| Compound | Space group | Case | Functional | Remark | Result |
|---|---|---|---|---|---|
| Al-for-Hf substitution at the (010)-plane 180° ferroelectric domain wall in o-phase (Pca2_1) Hf<sub>0.5</sub>Zr<sub>0.5</sub>O<sub>2</sub> | - | tetragonal displacement pattern kept, in-register polar layers, alternating cation planes normal to c, defect charge state -1, fractional position (0, 0, 0) in the nonpolar parent structure, one defect for every 53 Å² of wall | HSE06 on r2SCAN+rVV10 geometries | not checked against measurements; the wall slides freely from some places; the wall is held partway through a step, so it depends on the defects' spacing; uncorrected for its images' field, which can attract the wall | trapping energy of the defect at the domain wall, positive if attractive 0.336 eV |
| baddeleyite (zirconium(IV) oxide) | - | fluorine interstitial defect, total magnetic moment 1 μB for q = 0 and 0 μB for q = -1, metastable configuration at q = -1 | DD-r2SCAN | the host also self-traps holes; from an extrapolated curve; such barriers missed their lab check, and real ones can be far lower | height of the crossing point above the initial-state minimum in the configuration coordinate diagram, hole capture at q = -1 0.06 eV |
| (0001) surface of β-Si<sub>3</sub>N<sub>4</sub> with 6.0 OH and 6.0 NH groups per square nanometre | - | reaction AcOH → OAc* + H* (by O-H scission, opening one of the surface's Si-N bonds; AcOH = acetic acid), slab cell with a surface area of 1.50 nm² | r2SCAN+rVV10 | this method missed its lab check on barriers; a higher saddle may lie on the way; a lower path may exist; the slab has a lower form | activation barrier from the adsorbed state 1.84 eV; transition-state energy relative to the separated reactants 1.02 eV |
| α-quartz SiO2 | P3221 | Hf on Si's site, charge 0, atom: O with 1 Si at 1.61 Å and 1 Hf at 1.92 Å, 1.9 Å from the defect | r2SCAN ΔSCF | such values missed their lab check; r2SCAN's shift here is over 25% off that measured for like bonds | O 1s core-level binding energy shift from the defect-free crystal -0.95 eV; initial-state term of ΔE<sub>B</sub>(O 1s) (defective minus perfect crystal) -0.38 eV; final-state contribution to the O 1s core-level shift relative to the perfect crystal -0.57 eV |
| amorphous HfO<sub>2</sub> with 6.7 OH/nm² | - | bis(dimethylamino)dimethylsilane adsorbed, slab cell with a surface area of 1.19 nm² | rev-vdW-DF2//r2SCAN+rVV10 | not checked against measurements; one patch of a glass that a learned potential made | molecular E<sub>ads</sub>, negative for exothermic adsorption -0.95 eV |
| gas-phase dissociative ionization e⁻ + Te(NH2)(NEtMe) → Te(NEtMe) + NH2⁺ + 2 e⁻ | - | - | B2GP-PLYP-D3(BJ)//ωB97X-D3(BJ) | not checked against measurements | E<sub>th</sub> (thermochemical, 0 K) 13.22 eV |
| SiH<sub>2</sub>I(ads) → SiHI(ads) + H(ads) on Si-terminated RhSi(011) (MnP type, axes b < a < c) | - | - | RPBE//rev-vdW-DF2 | - | E<sub>TS</sub> − E<sub>IS</sub>, with the adsorbed reactant as initial state 0.40 eV |
| parallel-stacked 4-layer MoS<sub>2</sub> with an AbA BcB AbA BcB sequence | - | stacking notation starts at the bottom, capitals mark anions | DFT (LDA) | not checked against measurements | interlayer spacing between layers 1 and 2 from the bottom (nearest atomic planes) 2.891 Å; interlayer spacing between layers 2 and 3 from the bottom (nearest atomic planes) 2.898 Å; interlayer spacing between layers 3 and 4 from the bottom (nearest atomic planes) 2.893 Å |
| the reaction CHCO* + O* → CCO* + OH* on Cu(111) | - | - | optB88-vdW//rev-vdW-DF2 | the same calculation in rev-vdW-DF2 missed its lab check | E<sub>TS</sub> − E<sub>IS</sub>, with the reactants adsorbed separately as the initial state 0.56 eV |
| interstitial O in amorphous In-Ga-Zn oxide (In:Ga:Zn = 1:1:2) | - | at a site where it rests at charge 0 as a peroxide ion, with O bonded to Ga at 1.94 Å, Zn at 1.98 Å, Zn at 2.24 Å, and O bonded to Zn at 2.09 Å, Zn at 2.22 Å | DFT-r2SCAN | a learned potential made the glass; not checked against measurements, and a related check on crystals missed; the RPA puts such levels lower in energy; one site in one model | (0/2-) CTL below the CBM 0.93 eV |
| the reaction Si2H6* → 2 SiH3* on Mo(110) precovered with 8.9 Cl per nm² | - | 1.12 nm² cell | rev-vdW-DF2 | not checked against measurements; an adsorbed state may be short-lived; the layer rearranges into a higher form than its reference, and a lower one may exist | reaction energy with each species adsorbed separately 0.49 eV |
| dissociation of adsorbed CNH<sub>2</sub> into adsorbed CNH and an adsorbed H atom on Ni-terminated δ-Ni<sub>2</sub>Si(100) (axes b < a < c) | - | - | rev-vdW-DF2 | not checked against measurements | reaction energy with each species adsorbed separately -0.19 eV |